1. IrF<sub>6</sub> + SiCl<sub>3</sub> → IrF<sub>5</sub> + SiCl<sub>3</sub>F (abstraction, gas phase): CCSD(T)//ωB97X-D3(BJ) (remark: the same calculation in ωB97M-V missed its lab check on transition metals' reaction enthalpies; a ground state's spin is unsure; strong spin-orbit coupling is left out) reaction enthalpy at 298 K -334.0 kJ/mol